Computed values

Task: estimate the r²SCAN result for WLaN2 in Pnma.
Answer: G 88 GPa and modulus of elasticity 210 GPa

Q: What does r2SCAN+U give for the (120) surface of Ca7YCr7SiO32 in I222 (on: anion)?
A: The adsorption energy of atomic hydrogen on a surface anion is -2.88 eV.